DFT results

| crystal | symmetry | system | theory | remark | result | expt. |
|---|---|---|---|---|---|---|
| φ-AgIn2(100) slab | - | 6.8 Å film | vdW-DF-cx | doubtful | DOS within ~0.2 eV of E_F 0.432 states/eV per atom | - |
| In5NP2Sb2 | R3m | (11-20) surface, 6.3 Å film | rev-vdW-DF2 | doubtful: the cells may differ in a second way, such as a distortion that only some of them made, so their differences needn't come from the stated change | VBM depth below vacuum 5.0 eV | - |
| Ag2AlTe3(010) slab | Cc, no. 9 | 6.6 Å film | PET-OMat-S (machine-learned potential) | - | surface energy σ 0.3 J/m2 | - |
| Li2La4AgAuO4Se4 | I-42m | - | vdW-DF3-opt2 | doubtful: it includes the strain energy of another functional's geometry | enthalpy of mixing ΔH_mix from the P-4m2 end members LiLa2AgO2Se2 and LiLa2AuO2Se2 -0.233 meV per atom | - |
| La4BiAsSe2 | P2/m, no. 10 | neutral Va_La center (next to 1 As, 2 Bi and 3 Se), 32-atom cell, from the pure elements | HSE | doubtful: it includes the strain energy of another functional's geometry | formation energy E_f 2.9 eV | - |
| BaBi3 | Pm-3m, no. 221 | - | GGA-PBEsol | - | DOS within ~0.2 eV of E_F 0.575 states/eV per atom | - |
| KTlCl4(001) slab | I4_1/a, no. 88 | 3.8 Å film | mBEEF | doubtful: it includes the strain energy of another functional's geometry | surface energy σ 0.1 J/m2 | - |
| WMoS3Se | Cm, no. 8 | neutral Mo_i center, 36-atom cell, from the pure elements | DFT-LDA | doubtful: it includes the strain energy of another functional's geometry | formation energy E_f 3.5 eV | - |
| ZrSeTe | C2/m, no. 12 | nanosheet, 2 layers | r²SCAN | doubtful: the gap is so narrow that the bands may be crossed or inverted | calculated bandgap 0.0 eV | - |
| Ru7Rh5 | P-6m2 | - | GGA-PBEsol | - | unit cell dimension a 2.692 Å; c-axis lattice parameter 25.61 Å | - |
| Ti3Bi | C2/c, no. 15 | - | r²SCAN | - | DOS within ~0.4 eV of E_F 0.990 states/eV per atom | - |
| Ga3AlP2Sb2 | Cmm2 | Sn substituting for Ga (site 2 of 2), 1 in 12 | PET-OMat-S (machine-learned potential) | - | substitutional energy 0.7 eV | - |
| Tl2HfSe3 | P2_1/m, no. 11 | - | HISS | - | calculated bandgap 1.4 eV | - |
| BaYCuSe3(010) slab | P2_1/m, no. 11 | 8.2 Å film | r²SCAN | - | electron affinity (EA) 2.8 eV | - |
| cubic boron arsenide | F-43m, no. 216 | - | DD-r2SCANH | - | calculated widest DOS gap near the Fermi level E_F 1.890 eV; calculated HOMO-LUMO energy gap ΔE_HL 1.890 eV | band gap 1.82 eV (zincblende) |
| Pt5PdNi6 | Immm, no. 71 | - | r²SCAN | - | calculated bandgap 0.0 eV | - |